compound	space group	theory	remark	static dielectric constant ε0
lanthanum oxyiodide (LaOI)	P4/nmm	PBE+D3(BJ)	doubtful	12.1